Computed values

Calculations on the band of the O-H stretch of weakly hydrogen-bonded OH bonded to Si (the higher in wavenumber of 2 such; one mode per cell) at the reacting site before the step O-HfI3* + NH3 → O-HfI2(NH2)* + HI (earlier: HfI4 binds at O-H and loses I as HI) on α-cristobalite SiO2(101) with 4.9 single silanols per nm² (1.6 nm² cell) with rev-vdW-DF2 (remark: such values missed their lab check in r2SCAN+rVV10) yield a harmonic wavenumber of 3645 cm-1. Calculations on the band of the Ge-H stretch of GeH2 bonded to C and Si (the higher in wavenumber of 2 such; one mode per cell) at the reacting site after the step GeH3CH3(g) → GeH2CH3* + H* (at the two atoms of one dimer (bare Si and bare Si)) on silicon (001) (clean, 2x1 reconstruction) (2.4 nm² supercell) with DFT-PBEsol (remark: the product may have lower forms) yield a harmonic wavenumber of 2067 cm-1.